Computed values

Calculations on the (110) surface of La4AgAl [P4/mmm] (10.9 Å film) with r2SCAN+rVV10 yield a calculated VBM–CBM gap of 0.0 eV.
Calculations on CaCuIn [P-62m] with HSE06 yield a calculated VBM–CBM gap of 0.0 eV.
With vdW-DF3-opt2, we obtain for YCuSe$_{2}$ [P2/m, #10] a calculated VBM–CBM gap of 0.6 eV.
Calculations on a (110)-oriented Sc$_{4}$AgZn$_{5}$ surface [P4/mmm, #123] (9.3 Å thick film) with HSEsol yield a calculated VBM–CBM gap of 0.0 eV.
With HSE12, we obtain for Sr$_{3}$CaO$_{4}$ [Pm$\bar{3}$m, #221] a calculated VBM–CBM gap of 5.3 eV.
Calculations on the (001) surface of TiAl2 [Pmmn] (8.4 Å film) with HSEsol yield a calculated VBM–CBM gap of 0.0 eV.
With HSEsol, we obtain for a (110)-oriented V$_{3}$AsN surface [Cmcm, #63] (8.8 Å thick film) a calculated VBM–CBM gap of 0.0 eV. Experimentally, bulk V3AsN (filled Re3B type, Cmcm) has a band gap of 0 eV (a metal, no gap).
With HSE03, we obtain for HfPtS3Se [Pm] a calculated VBM–CBM gap of 1.3 eV.
Calculations on the (110) surface of Au3Cu2Ge [P4/mmm] (6.6 Å film) with HSE12+SOC yield a calculated VBM–CBM gap of 0.0 eV.
With LDA, we obtain for the (11-20) surface of AlB2-type TaB2 [P6/mmm] (7.7 Å film) a calculated VBM–CBM gap of 0.0 eV. Measurements on bulk TaB2 (P6/mmm) find a band gap of 0 eV (metallic, no gap).
With r2SCAN, we obtain for HfZrN$_{2}$ [P321, #150] a calculated VBM–CBM gap of 0.0 eV.
With PBEsol, we obtain for the (101) surface of CaCl2 [P42/mnm] (3.5 Å film) a calculated VBM–CBM gap of 4.5 eV. As measured, bulk CaCl2 (Pnnm) has a band gap of 10.5 eV (single crystal, XPS and quantum yield).